DFT results

tBuOH adsorbed on bare monoclinic ZrO2(-111), coverage 0.75 × 10¹⁴ cm⁻², molecular state by ωB97M-V//r2SCAN+rVV10 (remark: at best metastable, as a reacted form is lower in r2SCAN+rVV10) -> adsorption energy (negative if bound) -1.64 eV
H2O adsorbed on Mo(110) already carrying 4.5 N(CH3)2 adsorbates per square nanometre, in-plane cell area 1.12 nm² by RPBE//rev-vdW-DF2 (remark: the same calculation in rev-vdW-DF2 missed its lab check on clean surfaces) -> adsorption energy E_ads (negative = bound) 0.19 eV
BCl3 adsorption on clean P4_2/mnm GeO2(110), coverage 0.93 × 10¹⁴ cm⁻², molecular state by r2SCAN+rVV10 (remark: not checked against measurements; depends on the slab's thickness; at best metastable, as a reacted form is lower in r2SCAN+rVV10) -> adsorption energy (negative if bound) -0.74 eV
CH3OH/Rh(111) with 1.9 EtCp nm⁻² preadsorbed, in-plane cell area 1.57 nm² by RPBE//rev-vdW-DF2 (remark: the same calculation in rev-vdW-DF2 missed its lab check on clean surfaces) -> adsorption energy E_ads (negative = bound) 0.02 eV
RuCp2 adsorbed on GaN(0001), with H on three in four of the top Ga atoms, coverage 0.95 × 10¹⁴ cm⁻², molecular state by r2SCAN+rVV10 in VASP (remark: not checked against measurements; the slab has an unscreened polarization field; a bond of the surface opens) -> adsorption energy (negative if bound) -0.93 eV
SiH3N(CH3)2 adsorbed on Co/Si-terminated CoSi(100) precovered with 3.2 Me-amd per nm², 1.56 nm² cell, Me-amd: N,N'-dimethylacetamidinate by rev-vdW-DF2 (remark: this method missed its lab check on clean surfaces; it may split as it lands; the layer has a lower arrangement that the search missed) -> adsorption energy E_ads (negative = bound) -0.50 eV
GeH4 on Si0.5Ge0.5(100) where every dimer has OH on its Si atom and H on its Ge atom, these alternating sides along the row, coverage 0.82 × 10¹⁴ cm⁻², molecular state by HSE06-D3//r2SCAN+rVV10 (remark: not checked against measurements; one random arrangement of the alloy) -> adsorption energy (negative if bound) -0.36 eV
Co(iPr-amd)2 adsorbed on Si-terminated CoSi2(111) precovered with 6.1 Co per nm², 1.49 nm² cell, iPr-amd: N,N'-diisopropylacetamidinate by rev-vdW-DF2 (remark: this method missed its lab check on clean surfaces; the program warned about an electronic state) -> adsorption energy E_ads (negative = bound) -3.88 eV
C2H4 adsorbed on bare rutile TiO2(110), coverage 0.87 per nm², intact by HSE06-D3//r2SCAN+rVV10 (remark: depends on the slab's thickness) -> adsorption energy (negative if bound) -0.69 eV
PF3 adsorbed on Ni-terminated δ-Ni2Si(100) (axes b < a < c) precovered with 1.9 PF3 per nm², in-plane cell area 1.05 nm² by r2SCAN+rVV10//rev-vdW-DF2 (remark: the same calculation in rev-vdW-DF2 missed its lab check on clean surfaces) -> adsorption energy E_ads (negative = bound) -2.02 eV, coverage-induced change in adsorption energy from the clean surface (positive if weaker) -0.05 eV
adsorbed H2O on Ir(111) (cyclopentadienyl precoverage 1.9 nm⁻²), in-plane cell area 1.61 nm² by r2SCAN+rVV10//rev-vdW-DF2 (remark: the same calculation in rev-vdW-DF2 missed its lab check on clean surfaces; the layer rearranges into a lower form than its reference) -> adsorption energy E_ads (negative = bound) -0.53 eV
CH4* on bixbyite Y2O3(111) fluorinated to 9.3 F per nm², coverage 0.52 × 10¹⁴ cm⁻², molecular state by ωB97M-V//r2SCAN+rVV10 (remark: not checked against measurements; one of several forms of this termination) -> adsorption energy (negative if bound) -0.20 eV